First-principles data

formula, symmetry, case, method, remark, result
a-In-Ga-O (cation ratio In:Ga = 3:1), -, "In atom (neighbours O at 2.03, 2.09, 2.13 and 2.24 Å; nearest metal In at 2.90 Å; 2.02 Å from the defect) at an O vacancy with one H 3.4 Å away (charge 0; as H on metal; the missing O was bonded to 2 In and 1 Ga; the metals nearest to the vacant site are In at 2.0 Å, In at 2.1 Å, In at 3.4 Å, In at 3.5 Å and In at 3.7 Å)", LAK on r2SCAN geometries, not checked against measurements; a learned potential made the glass; the isotropic part lacks core polarization; this form is never the stable one in HSE06, isotropic ¹¹⁵In hyperfine coupling 1433 MHz; principal ¹¹⁵In hyperfine value (smallest in size) 1362 MHz; principal ¹¹⁵In hyperfine value (middle in size) 1367 MHz; principal ¹¹⁵In hyperfine value (largest in size) 1570 MHz
amorphous In-Zn oxide (In:Zn = 1:1), -, "O atom (bonded to 1 In and 3 Zn; 2.94 Å from the defect) at an O vacancy holding one H (charge +1; as H on metal; the missing O was bonded to 3 In; nearest metals In at 1.9 Å, In at 2.3 Å, In at 2.6 Å, Zn at 3.3 Å and Zn at 3.3 Å)", r²SCAN, such values missed their lab check; a learned potential made the glass; includes a lasting rearrangement of the glass, quadrupole coupling C_Q of ¹⁷O 2.05 MHz; field-gradient asymmetry η 0.75
gas-phase ion-pair formation e⁻ + Si(GeH3)(NMe2)3 → Si(GeH3)(NMe2)2⁻ + NMe2⁺ (rearranged) + e⁻, -, -, PBE0-D3(BJ)//ωB97X-D3(BJ), not checked against measurements, thermochemical threshold energy at 0 K 8.40 eV
amorphous In-Ga-Zn oxide (In:Ga:Zn = 2:3:1), -, "O atom (bonded to 2 Ga and 1 Zn; 2.76 Å from the defect) at interstitial H (charge -1; as a hydroxyl; nearest metals Zn at 2.3 Å, Ga at 2.5 Å, In at 2.7 Å, In at 3.0 Å and Ga at 3.1 Å)", HSE06 on r2SCAN geometries, "such values missed their lab check; a learned potential made the glass; it may ionize in a larger cell; metals trap two of the electrons, and in HSE06 such forms are almost never as stable as charge +1; includes a lasting rearrangement of the glass", quadrupole coupling C_Q of ¹⁷O 5.19 MHz
the gas-phase abstraction Ga(C2H5)3 + NH2 → Ga(CH3CH)(C2H5)2 + NH3, -, -, ωB97M-V//ωB97X-D3(BJ), -, reaction enthalpy at 298 K -56.0 kJ/mol; Gibbs energy of reaction at 100 °C and 1 bar -59.3 kJ/mol; Gibbs energy of reaction at 200 °C and 1 bar -60.3 kJ/mol; Gibbs energy of reaction at 300 °C and 1 bar -61.2 kJ/mol; Gibbs energy of reaction at 400 °C and 1 bar -62.2 kJ/mol
gas-phase ion-pair formation e⁻ + Se(OH)(OtBu) → Se(OtBu)⁺ + OH⁻ + e⁻, -, -, r2SCAN-D4//ωB97X-D3(BJ), not checked against measurements, thermochemical threshold energy at 0 K 9.22 eV
the gas-phase abstraction ScCp2Cl + SiH3 → ScCp2 + SiH3Cl, -, -, transition-state theory with Eckart tunneling on ωB97M-V//ωB97X-D3(BJ), "not checked against measurements; overstated, as the saddle lies below the reactants", "log10 of the rate constant in cm³ molecule⁻¹ s⁻¹ (100 °C, high-pressure limit) -12.3; log10 of the rate constant in cm³ molecule⁻¹ s⁻¹ (200 °C, high-pressure limit) -12.6; log10 of the rate constant in cm³ molecule⁻¹ s⁻¹ (300 °C, high-pressure limit) -12.9; log10 of the rate constant in cm³ molecule⁻¹ s⁻¹ (400 °C, high-pressure limit) -13.1"
ZnO (zinc oxide), P6₃mc, "substitutional Al on the Zn site at a pure-edge threading dislocation (b = a), Burgers vector 1/3⟨11-20⟩, line along [0001], glide plane (1-100), core structure: 8 ring, one defect per 10.4 Å of line", HSE06 on r2SCAN geometries, not checked against measurements, "most stable charge state (at the core, Fermi level at mid-gap) 1 e; most stable charge state (in the bulk, Fermi level at mid-gap) 1 e"
baddeleyite-type HfO₂, -, "C–Lu complex (C_O–Lu_Hf), global-minimum configuration found for each charge state", HSE, not checked against measurements, transition level above valence band (+2/0) 3.13 eV; pressure coefficient of the transition level's height above the valence band (+2/0) 14 meV/GPa; pressure coefficient of the transition level's depth below the conduction band (+2/0) -13 meV/GPa
baddeleyite (ZrO₂), -, "Au incorporated on the Zr sublattice, charge -3, atom: O with 2 Zr at 2.00 to 2.22 Å, 1 Au at 2.01 Å and 1 O at 2.45 Å, 2.0 Å from the defect", HSE06 ΔSCF on r2SCAN geometries, such values missed their lab check, core-level O 1s binding-energy shift (relative to the same site in the perfect crystal) -0.49 eV; core-level O 1s binding-energy shift (relative to the mean over O's sites in the perfect crystal) -0.74 eV
gaseous MoCp(NH2), -, name: amido(cyclopentadienyl)molybdenum, binary-encounter-Bethe (BEB) theory on G0W0 levels//ωB97X-D3(BJ), not checked against measurements, total electron-impact ionization cross section at 50 eV 22.2 Å²; total electron-impact ionization cross section at 70 eV 22.9 Å²; total electron-impact ionization cross section at 100 eV 22.0 Å²; total electron-impact ionization cross section at 200 eV 17.1 Å²; total electron-impact ionization cross section at 500 eV 9.94 Å²; total electron-impact ionization cross section at 1000 eV 6.00 Å²
β-Si3N4(0001) with 6.0 NH2 and 6.0 NH per nm², -, "reaction N-W(NtBu)2(NMe2)* + NH3 + NH3 → N-W(NtBu)2(NH2)* + HNMe2 + NH3 (co-reactant's ligand exchange; following N-H* + W(NtBu)2(NMe2)2 → N-W(NtBu)2(NMe2)* + HNMe2; the grafted W is bonded to one NH of the surface), 1.50 nm² cell", r2SCAN+rVV10, -, "highest occupied level of the slab (before the step, relative to vacuum) -4.32 eV; lowest unoccupied level of the slab (before the step, relative to vacuum) -0.79 eV; change in the cell's outward dipole (at the transition state, from the surface before the step) 0.11 e Å"
α-Al2O3, R-3c, "Co on Al's site, charge +1, spin 1/2, about C3 symmetry, nucleus: Al with 6 O at 1.84 to 1.98 Å, 2.8 Å from the atom with the most spin, mean of 3 alike", HSE, "the sign means little, as η is near 1", quadrupole coupling eQVzz/h of ²⁷Al -1.90 MHz; field-gradient asymmetry η 1
first saddle point along the path for aqueous-phase Si–N cleavage by OH⁻ in a Si(OH)₃–NHSiH₃ cluster representing silicon nitride, -, "4 further explicit waters, etchant at 1 mol/L, associative path; at this point: Si-O forms and H transfer", B3LYP-D4/C-PCM, -, Si-N distance (bond to the leaving group) 1.729 Å; magnitude of the imaginary frequency 158 cm-1; Si-O distance (forming bond) 2.457 Å; angle between the forming bond and the bond to the leaving group 81 degrees
intermetallic Cu₃Al, Pmmn, "self-supporting film (orientation (100), thickness 0.42 nm), a shorter than b, 2 atomic layers", RPBE on rescaled r2SCAN geometries, not checked against measurements, excess energy over the bulk crystal (0 K) 0.400 eV/atom; excess energy per nominal surface area (0 K) 1.07 J/m²
dissociation of adsorbed Ru(chd)(CO) into adsorbed Ru(CO) and adsorbed chd on Ru(0001), -, "chd: 1,3-cyclohexadiene", harmonic transition-state theory on rev-vdW-DF2, "this method missed its lab check on barriers; an adsorbate's ring lies on the surface, and has nearly left its metal; close to its periodic image, so may depend on the cell's size; DFT didn't follow the whole path", log10 of the forward rate constant in s⁻¹ (200 °C) 4.7; log10 of the forward rate constant in s⁻¹ (300 °C) 6.2; log10 of the forward rate constant in s⁻¹ (400 °C) 7.2
GaP, F-43m, "interstitial Ni at the Ga core of the Lomer edge dislocation, Burgers vector 1/2⟨110⟩, line along ⟨110⟩, glide plane (001), core structure: 5/7 ring, one defect per 15.4 Å of line", r²SCAN, "not checked against measurements; includes the potential of a charged line, which depends on the cell; the crystal between the cell's cores is strongly sheared", "transition level above the bulk valence band (+1/0, at the core) 0.43 eV"
"AlN(101̄0) with coadsorbed NH₂ and H, one on each first-layer Al and N atom, respectively", -, "Ti atom (in Cl3Ti; bonded to 3 Cl, and to 2 N of the surface) of the adsorbed product of the step N-H* + TiCl4 → N-TiCl3* + HCl, coverage = 1.08/nm2", HSE06 ΔSCF on r2SCAN+rVV10 geometries, "its lab check passed, but had no case like this; its calibration, in a metal, may not carry over; the product may have lower forms; less sure for a transition metal in a compound", "core-level Ti 2p3/2 binding energy (from the vacuum level of the adsorbate-free surface, calibrated to one measured line) 459.61 eV"
Al₂O₃ on (0001) GaN, -, Al atom (bonded to 4 O at 1.76 to 1.81 Å; 2.3 Å from the defect's centre; 4.7 Å into the amorphous Al2O3 from the interface at the Ga face (0001) of GaN) at interstitial H (charge +1; 2.6 Å into the amorphous Al2O3 from the interface at the Ga face (0001) of GaN) in a stack, PBEsol ΔSCF on HSE06 geometries, atoms' shifts narrowly missed their lab check; one small model of the interface; the glass has partly ordered; the frozen core made Al's shifts 12% off in test molecules, core-level Al 2p binding-energy shift (relative to the mean line inside the amorphous Al2O3 without the defect) 0.65 eV; initial-state part of the Al 2p shift (relative to the mean line inside the amorphous Al2O3 without the defect) 0.58 eV; final-state (screening) part of the Al 2p shift (relative to the mean line inside the amorphous Al2O3 without the defect) 0.07 eV
α-cristobalite SiO₂(101) surface with 4.9 single silanol groups per nm², -, "band of the Hf-Cl stretch of Cl bonded to Hf (the higher in wavenumber of 2 such; one mode per cell) at the reacting site after the step O-HfCl3* + MeOH → O-HfCl2(OMe)* + HCl (earlier: HfCl4 binds at O-H and loses Cl as HCl), slab model with a cell area of 1.6 nm²", GGA-PBEsol, "not checked against measurements; the product may have lower forms; less sure, as it couples to atoms that were held", "infrared intensity (per cell, field normal to the surface) 35 km/mol"
amorphous phase of In-Ga-Zn-O with 1:2:1 cation stoichiometry, -, "O atom (neighbours Ga at 1.85 Å (which has 4 O), Zn at 1.88 Å (4 O), In at 2.09 Å (5 O)), defect-free melt-quenched model 8, after rearrangement to a lower-energy configuration, 1 eV broadening, energies calibrated against the measured peak of ZnO", LAK with a full core hole on r2SCAN geometries, not checked against measurements; a learned potential made the glass, peak cross-section of the O K-edge absorption (1st of 3 peaks) 1.12 Mb; peak cross-section of the O K-edge absorption (2nd of 3 peaks) 0.82 Mb; peak cross-section of the O K-edge absorption (3rd of 3 peaks) 0.37 Mb
rhombohedral YOF, -, Re incorporated on the Y sublattice, DD-RSH-CAM, "spin-orbit coupling matters here, and is left out; less sure for a partly filled d or f shell; the carriers may be the host's own; a charge may not be stable; the host's gap may be too wide", transition level above valence band (+4/+3) 1.92 eV; transition level below conduction band (+4/+3) 6.60 eV; transition level above valence band (-3/-4) 7.71 eV; transition level below conduction band (-3/-4) 0.81 eV
a-Ga-Zn-O (cation ratio Ga:Zn = 1:1), -, "O atom (bonded to 2 Ga and 1 Zn; 3.09 Å from the defect) at interstitial H (charge -1; as H on metal; nearest metals Zn at 1.6 Å, Zn at 1.8 Å, Ga at 3.1 Å, Ga at 3.1 Å and Zn at 3.3 Å)", HSE06 on r2SCAN geometries, such values missed their lab check; a learned potential made the glass; usually not the lowest form at this charge, quadrupole coupling C_Q of ¹⁷O 5.48 MHz
shorted FeCAP made of (001)-oriented Pca21 Hf₀.₅Zr₀.₅O₂ and Pd(110) electrodes, -, "8-cation-layer ordered-alloy film, fcc Pd coherently strained to it, single domain, atomically abrupt interfaces, cubic fluorite as the polarization reference, P pointing from layer 1 to the last layer", r2SCAN+rVV10, not checked against measurements; an electrode reconstructed, mean cation Bader charge in cation plane 7 2.67 e; mean cation Bader charge in cation plane 8 2.49 e
"HF-covered hydroxylated anatase TiO₂(001) (terminal OH density 4.7 nm⁻², HF coverage 4.7 nm⁻²)", -, in-plane supercell area: 1.28 nm2, r2SCAN+rVV10, "a rebuilt layer, which a real surface needn't reach; from a provisional projection", mean ICOHP of the intact back bonds to Ti after the modification (surface O bonded to 1 H of the added atoms) -4.34 eV
Nb_2 on clean MgO(100), -, "minimum-energy configuration found, non-reacted with the surface", GGA-PBEsol, "the same calculation in r2SCAN+rVV10 missed its lab check; a cluster changed between flat and heaped in this method; the heaped form may be barely stable, or a saddle", binding energy per atom against isolated adatoms (positive if bound) 2.29 eV; energy to detach one atom as an isolated adatom 4.58 eV; energy per atom relative to the bulk metal 3.68 eV
free-standing (111) slab of monoclinic (P21/c) Hf₀.₅Zr₀.₅O₂ with 6 cation layers, -, "Hf and Zr in alternate planes, bare, doped with 1 Ti for Hf per 49 Å² cell, dopants in the middle layers", LDA on r2SCAN+rVV10 geometries, not checked against measurements, solution energy (taking up rutile TiO2 and giving off monoclinic HfO2) 0.266 eV per Ti; magnitude of the change on doping in the vacuum-level step 0.19 eV
wurtzite GaN, P63mc, "Rh on Ga's site, charge -1, spin 3/2, about C3v symmetry, nucleus: Ga with 4 N at 1.93 to 1.95 Å, 6.38 Å from the atom with the most spin, mean of 6 alike", r2SCAN on HSE06 geometries, the isotropic part lacks core polarization; in a test radical the isotropic part was over 25% off the all-electron value, isotropic ⁶⁹Ga hyperfine coupling a 3.13 MHz; axial ⁶⁹Ga hyperfine coupling b (A∥ = a + 2b) 0.18 MHz
tetragonal rutile SnO₂, -, "Nb–vacancy complex (Nb_Sn–v_Sn), global-minimum configuration found for each charge state", HSE, the supercell may bias an open shell's anisotropy; not checked against measurements, "slope of the formation energy with tensile biaxial strain in the (001) plane (charge -2, Fermi level at the valence band top) -185 meV/%; slope of the formation energy with tensile strain under uniaxial stress along [100] (charge -2, Fermi level at the valence band top, minimum over orientations) -47 meV/%; slope of the formation energy with tensile strain under uniaxial stress along [100] (charge -2, Fermi level at the valence band top, maximum over orientations) -31 meV/%"
cubic In₂O₃, -, "Bi incorporated on the In sublattice, In site with C2 symmetry, charge state +2, free-carrier scattering neglected", r2SCAN + T-matrix and Boltzmann transport, this method missed its lab check on dopants that give free carriers; the defect's scattering is probably a little low, lattice thermal conductivity at 300 K (1e17 defects/cm³) 13.4 W/(m K); lattice thermal conductivity at 300 K (1e18 defects/cm³) 13.4 W/(m K); lattice thermal conductivity at 300 K (1e19 defects/cm³) 13.3 W/(m K); lattice thermal conductivity at 300 K (1e20 defects/cm³) 12.3 W/(m K); lattice thermal conductivity at 300 K (1e21 defects/cm³) 8.51 W/(m K)
reaction Rh(CH2CHCHCH2)(Cp)* + O* → Rh(CH2CHCHCH)(Cp)* + OH* on Rh(111) precovered with 10.2 O per nm², -, periodic surface cell of 1.57 square nanometres, rev-vdW-DF2, "this method missed its lab check on clean surfaces' barriers; only an estimate, as no saddle converged; the clean surface's cell may differ in width; it binds differently on the clean surface", "energy of the transition state less that on the clean surface, both relative to the gas 2.23 eV"
SiC, F4̄3m, "substitutional W on the Si site at the C core of the Lomer edge dislocation, Burgers vector 1/2⟨110⟩, line along ⟨110⟩, glide plane (001), core structure: 5/7 ring, one defect per 12.3 Å of line", r²SCAN, the crystal between the cell's cores is strongly sheared, "distance from W to its nearest atom (in the bulk, charge +1) 1.99 Å; Löwdin charge of W (in the bulk, charge +1) 1.16 e; Hirshfeld moment of W (in the bulk, charge +1) 0.67 μB"